First-principles data

Mg-Si co-doped wurtzite Al$_{0.67}$Sc$_{0.33}$N with 8.33% Mg and 8.33% Si on the cation sites (stress-free, one quasi-random Al24Sc16Si4Mg4N48 cell) was studied in HSE06 on r2SCAN+rVV10 geometries (remark: this method missed its lab check), where its calculated electronic band gap (counting any defect levels) equals 3.9 eV.